First-principles data

Q: What does GAM give for the (100) surface of nickel antimonide (Ni8Sb) (space group I4/mmm, no. 139) (11.3-Å-thick slab)?
A: The E_vac − EF is 4.37 eV.

Q: What does DFT (PBEsol) give for Zr substituting for Pd in orthorhombic PdSe2 (space group Pbca) (1 in 8) (remark: doubtful: it includes the strain energy of another functional's geometry)?
A: The substitution energy is -1.57 eV.

Task: estimate the r2SCAN meta-GGA result for O substituting for F in SrMoF6 (space group R-3) (4.17% O) (remark: doubtful: the cells may differ in a second way, such as a distortion that only some of them made, so their differences needn't come from the stated change).
Answer: DOS within ~0.4 eV of EF 0.165 states/eV per atom

Task: estimate the DFT (PBEsol) result for the point defect Sn_Ga (site 4 of 6) in Al1 As1 Ga3 N3 (space group Pm, no. 6) (1-in-12 replacement).
Answer: substitution energy 0.95 eV

Task: estimate the vdW-DF3-opt1 result for zinc hafnium nitride (ZnHfN2) (space group R-3m, no. 166) (remark: doubtful: it includes the strain energy of another functional's geometry).
Answer: ΔEf -1.10 eV atom⁻¹

Q: What does HSE06 hybrid DFT give for ordered Mg0.5Cd0.5Te (space group Fdd2, no. 43)?
A: The unit-cell parameter a is 9.198 Å, the cell length b is 9.198 Å, the lattice parameter c is 13.04 Å, the ρ is 4.720 g/cm^3, the average nearest-neighbor distance ⟨dNN⟩ is 2.806 Å and the average bond length from Cd to its 4 closest atoms is 2.844 Å.

Task: estimate the vdW-DF-C09 result for a (11-20)-oriented slab of yttrium platinum telluride (Y2PtTe) (approximately 12 Å thick, indexed in the ordered unit cell, with Ir on the outermost Pt sites).
Answer: calculated energy band gap 0.00 eV

Q: What does r2SCAN meta-GGA give for FeAsSe (space group P21/c)?
A: The ΔEf is -0.25 eV atom⁻¹.

Task: estimate the HSE06 hybrid DFT result for the point defect Cd_Mg in Mg-Pt compound MgPt3 (space group Cmmm, no. 65) (1-in-8 replacement).
Answer: DOS within ~0.4 eV of EF 0.540 states/eV per atom

Task: estimate the HISS result for the (110) surface of rhodium cobalt selenide (Rh2CoSe6) (space group C2/m, no. 12) (14.3-Å-thick slab).
Answer: DOS within ~0.2 eV of EF 0.195 states/eV per atom

Q: What does PBEsol+DMFT give for barium calcium rhodium oxide (Ba3CaRh2O9) (space group P-3m1, no. 164)?
A: The maximum PM-phase persistent d-shell moment is 1.028 μB and the largest instantaneous d-shell magnetic moment is 1.732 μB.

Task: estimate the HISS result for the point defect Ga_In (site 2 of 2) in ordered In0.75Al0.25Sb (space group I-42m, no. 121) (1-in-12 replacement).
Answer: calculated widest DOS gap near the Fermi level EF 1.230 eV and calculated gap between the highest occupied and lowest unoccupied levels 1.230 eV

Task: estimate the DFT (PBEsol) result for the Lu-Li-Ag compound LuLi3Ag2 (space group C2/m, no. 12) (remark: doubtful: the cell and its end members may not have kept one structure).
Answer: ΔE_mix vs. C2/m LuAg5 and C2/m LuLi5 -100.1 meV per atom

Task: estimate the r2SCAN meta-GGA result for the (001) surface of RbAuCdS2 (space group Pcca) (13.9 Å film).
Answer: specific surface energy 0.60 J m⁻²

Task: estimate the r2SCAN+D3(BJ)+SOC result for the point defect Au_Ag in Y-Ag-Al compound YAg2Al (space group Fm-3m, no. 225) (1-in-32 replacement) (remark: doubtful: the k-mesh, or the interpolation on it, may be too coarse).
Answer: DOS within ~0.4 eV of EF 0.428 states/eV per atom

Q: What does r2SCAN meta-GGA give for a neutral In-on-Sn antisite in Mg9InSn2 (space group P4/mmm) (24-atom cell)?
A: The average outward breathing displacement of the defect's nearest neighbours is -0.008 Å and the largest displacement magnitude among host-lattice atoms is 0.025 Å.